Computed values

At the DFT-LDA level, the (100) face of LaScAl₂O₆ (space group Imm2) (7.9 Å film) (remark: doubtful: it includes the strain energy of another functional's geometry) shows a surface energy of 2.0 J/m2.

According to DFT (PBE), S substituting for Br in K2BrI (space group P4/mmm) (1 in 8) has a lattice constant a of 4.199 Å, a lattice constant c of 8.269 Å, a mean distance from the doped site to its 8 nearest neighbours of 3.529 Å and a change in volume per atom of -0.732 %.

According to r2SCAN meta-GGA, the (112̄0) face of NaCu₄Sb₂ (space group R3̄m) (4.3 Å film) (remark: doubtful: it includes the strain energy of another functional's geometry) has a surface energy of 0.8 J/m2.

At the DFT-LDA level, Sb on the Pb site (Sb(Pb)) (site 2 of 2) in PZT 50/50 (Pb₂ZrTiO₆) (space group P4mm) (1 in 6) (remark: doubtful: it includes the strain energy of another functional's geometry) shows a substitution energy of 1.5 eV.

At the DFT (PBEsol) level, the (100) face of AgAl₆ (space group C2/m) (13.0 Å film) shows a work function of 4.4 eV.

According to PET-OMAD-S (machine-learned potential), NbWO₄ (space group I4̄m2) has an elastic constant C44 of 9.95 GPa.

According to DFT (PBE), Li₄SSe (space group R3̄m) has a lattice constant a of 4.156 Å and a lattice constant c of 20.34 Å.

At the r2SCAN meta-GGA level, a neutral Ta-on-Hf antisite defect (Ta(Hf)) in HfTaNbC₃ (space group I4mm) (30-atom cell) shows a mean outward shift of the defect site's first shell of neighbours of -0.034 Å and a largest shift of a host atom of 0.035 Å.

According to revPBE, Li₃In₂ (space group R3̄m) has a density of states within about 0.4 eV of the Fermi level of 0.212 states/eV per atom.

According to r2SCAN meta-GGA, the (001) surface of MoSi2-type AlAu2 (space group I4/mmm) (17.5 Å film) has a work function of 4.9 eV.

According to PBEsol+D3(BJ), the (111) face of LaIn₃ (space group Pm3̄m) (8.2 Å film) has a work function of 3.5 eV.

At the DFT (PBE) level, the (100) surface of GaAl4Sb5 (space group Imm2) (8.7 Å film) shows an electron affinity of 4.1 eV.